DFT results

| Compound | Symmetry | System | Method | Remark | Result |
|---|---|---|---|---|---|
| trigonal Fe2Co | P-3m1, no. 164 | - | PBEsol+DMFT | - | largest lasting moment of a d shell in the paramagnet 2.278 μB; largest instantaneous moment of a d shell 2.597 μB |
| monoclinic Sr3Mg2Al4 | C2/m, no. 12 | - | DFT-PBEsol | - | lowest optical phonon at the zone centre (negative if imaginary) 35.10 cm⁻¹ |
| tetragonal V4MoPt5 (110) surface | P4/mmm, no. 123 | 5.7 Å film | DFT (r2SCAN) | - | work function 4.8 eV |
| tetragonal MgY2Pd3 | P4/mmm, no. 123 | - | DFT (r2SCAN) | - | density of states within about 0.4 eV of the Fermi level 0.448 states/eV per atom; shear modulus (Hill average) 35.87 GPa; Young's modulus (Hill average) 95.74 GPa; elastic constant C11 137.7 GPa; elastic constant C12 70.51 GPa; elastic constant C13 74.53 GPa |
| tetragonal Ca2LaY (110) surface | P4mm, no. 99 | 7.9 Å film | DFT-PBEsol | - | calculated band gap 0.0 eV |
| hexagonal NbRuGe (11-20) surface | P-6m2, no. 187 | 6.4 Å film | PET-MAD-S 1.6 (machine-learned potential) | - | surface energy 2.4 J/m² |
| triclinic HgGa2Se3Te | P1, no. 1 | neutral vacancy on the tellurium sublattice, 35-atom cell | hybrid DFT (HSE06) | - | calculated widest gap near the Fermi level 1.893 eV; calculated gap between filled and empty levels 1.893 eV |
| tetragonal FePt2 (001) surface | I4/mmm, no. 139 | 11.3 Å film | DFT-PBEsol | - | mean distance to the nearest neighbour 2.601 Å; distance between the film's outermost nuclei 9.135 Å; shortest distance between two atoms 2.584 Å |
| tetragonal MgRh4Zn2In | P4/mmm, no. 123 | gold on the magnesium site, 1 in 4 | DFT (r2SCAN) | - | lattice constant a 4.347 Å; lattice constant c 6.142 Å; mean distance from the doped site to its 8 nearest neighbours 2.658 Å; change in volume per atom 0.579 % |
| MgCN2 | R-3m | Ni substituting for Mg, 1 in 16 | DFT-PBEsol | - | substitution energy 3.9 eV |
| CePd2Ge2 | I4/mmm | neutral Ge vacancy, 25-atom cell, from the pure elements | SevenNet-l3i5 (machine-learned potential) | - | formation energy 1.6 eV |
| monoclinic Co2Ag3Al3 (010) surface | Cm, no. 8 | 4.3 Å film | hybrid DFT (HSE06) | - | density of states within about 0.2 eV of the Fermi level 0.240 states/eV per atom; spin polarisation near the Fermi level 13.99 %; largest spin moment on one atom 2.183 μB |
| cubic Mn4Co8Pb3Sb | Pm-3m, no. 221 | - | SevenNet-0 (machine-learned potential) | - | shear modulus (Hill average) 29.86 GPa; Young's modulus (Hill average) 84.65 GPa; highest zone-centre vibration of the computed cell 213.7 cm⁻¹; energy of mixing from MnCo2Pb and MnCo2Sb in the Fm-3m structure 2.525 meV/atom; Poisson's ratio (Hill average) 0.418; longitudinal speed of sound in a polycrystal 4.455 km/s |
| monoclinic BaPdO3 (100) surface | C2/m, no. 12 | 19.5 Å film | MS0 | doubtful: it includes the strain energy of another functional's geometry | surface energy 0.4 J/m² |
| triclinic In7PAs4Sb2 | P1, no. 1 | - | hybrid DFT (HSE06) | - | calculated gap between filled and empty levels 0.099 eV |
| NiAs-type NiPo | - | neutral vacancy on the polonium sublattice, 32-atom cell | DFT (r2SCAN) | - | density of states within about 0.4 eV of the Fermi level 0.661 states/eV per atom |
| trigonal TiMoAlN | P-3m1, no. 164 | neutral vacancy on the molybdenum sublattice, 32-atom cell | DFT (r2SCAN) | - | density of states within about 0.4 eV of the Fermi level 0.411 states/eV per atom |
| Ga8Te4Se3S | P1 | I substituting for Se (site 2 of 3), 1 in 6 | HSE06+D3(BJ) | doubtful: it includes the strain energy of another functional's geometry | substitution energy 1.5 eV |
| TaRu3 | - | (0001)-oriented film, about 9 Å thick, with Rh for the outermost Ru | hybrid DFT (HSE06) | - | work function 4.1 eV |
| Heusler Co2MnGa | - | nickel on the cobalt site, 1 in 16 | DFT-PBEsol | - | substitution energy -0.2 eV |
| Y3RhPd2InSn2 | Amm2 | (110) surface, 3.6 Å film | AM05 | doubtful: it includes the strain energy of another functional's geometry | surface energy 1.4 J/m² |
| Hf3Se | Cmcm | (110) surface, 10.1 Å film | AM05 | - | density of states within about 0.2 eV of the Fermi level 0.949 states/eV per atom |
| LiFeMoO4Cl | P21/m | Ag substituting for Fe, 1 in 4 | r2SCAN+rVV10 | - | calculated widest gap near the Fermi level 0.695 eV; calculated gap between filled and empty levels 0.000 eV |
| CoCu5Al | R3m | (11-20) surface, 3.8 Å film | r2SCAN+rVV10 | - | net magnetic moment 0.3 μB per atom |
| monoclinic AgBi2S3F (010) surface | P21/m, no. 11 | 7.9 Å film | HSEsol+SOC | - | calculated band gap 1.6 eV |
| BaWO4 | C2/c | Nb substituting for W, 1 in 4 | DFT (r2SCAN) | - | net spin moment of the cell 1 μB; largest spin moment on one atom 0.218 μB |
| Na2ThF6 | P321 | (10-10) surface, 5.2 Å film | DFT (r2SCAN) | - | surface energy 0.4 J/m² |
| Ag7Sn | Fm-3m | neutral Ag interstitial, 32-atom cell | DFT-PBEsol | doubtful | density of states within about 0.4 eV of the Fermi level 0.298 states/eV per atom |
| monoclinic Au2HgSiSTe3 | Cm, no. 8 | - | DFT-PBEsol | - | formation energy -0.1 eV per atom |
| tetragonal TaNb2Ge2 (101) surface | P4/mbm, no. 127 | 9.4 Å film | DFT (r2SCAN) | - | density of states within about 0.2 eV of the Fermi level 0.530 states/eV per atom |
| tetragonal TiTa (001) surface | P4/nmm, no. 129 | 19.3 Å film | EAM (force field) | - | surface energy 1.2 J/m² |
| monoclinic Mg2La3C | P2/m, no. 10 | - | mBEEF | doubtful: the average over energy may be far from the value at the Fermi level itself, and can even change the other way | density of states within about 0.4 eV of the Fermi level 0.773 states/eV per atom |